Calculated properties

formula	symmetry	method	unscreened intraband plasma energy [eV]	unscreened plasma energy (minimum over polarisation directions) [eV]	lowest plasmon energy ħω_pl [eV]	LSPR quality factor −ε′/ε″ (λ = 633 nm)	solar absorptance of an opaque sample [%]	T_vis of a 10 nm film [%]
Sc₂Mg₂CuAuZn₂	P4̄m2	r²SCAN	5.14	5.00	12.75	0.63	38	47